KTlO in R3m / r²SCAN+rVV10 / lowest optical vibration at Γ: 90 cm⁻¹ / highest vibration at Γ, with the longitudinal shift: 430 cm⁻¹ / lowest polar vibration: 90 cm⁻¹ / static birefringence: 1.25
vanadium iridium boride (VIr2B2) in Cc, no. 9 / r2SCAN (remark: the magnetic order is undecided) / largest atomic moment: 0.39 μB / magnetisation: 0.00 T / size of the spin polarisation at Fermi level: 0.0 % / lead of parallel spins over the best other order: -2 meV per magnetic atom
AsSbTh in P4/nmm, no. 129 / r2SCAN / resistivity at 300 K of a square wire 8 nm wide in r2SCAN: 38.6 μΩ cm
Mg-Hg compound Mg3Hg in I4/mmm, no. 139 / r²SCAN, for the best-conducting or the mean polarisation / energy of the lowest plasmon for the best-conducting or the mean polarisation: 10.46 eV